First-principles data

When the initial uptake of bis(N,N'-diisopropylacetamidinato)cobalt with no inhibitor on clean Ru(0001) surface versus an a-SiO2 surface with 4.1 OH groups per nm² (P_prec = 10 Pa) is calculated with transition-state theory on r2SCAN+rVV10 (no better than guessing on published processes) (remark: this method missed its lab check on sticking probabilities; first steps on ideal surfaces, not a film's selectivity; one patch of a glass that a learned potential made; the slab has a lower form; this approach missed its lab check on selectivity; uptake on Ru(0001) may be too high; uptake on SiO2 is rough), the log10 of the relative uptake rate on Ru(0001) versus SiO2 at 150 °C is 2.3, the log10 of the relative uptake rate on Ru(0001) versus SiO2 at 250 °C is 3.1 and the log10 of the relative uptake rate on Ru(0001) versus SiO2 at 350 °C is 4.4.